{"formula": "W solute at the (20-21)[1-210] symmetrical tilt grain boundary in hcp Ru", "case": "one solute per 0.72 nm² of boundary area", "xc": "RPBE", "remark": "the same calculation in r2SCAN missed its lab check", "min E_seg vs. substitutional solute in bulk Ru (E_seg < 0: segregation favored) [eV]": -0.19}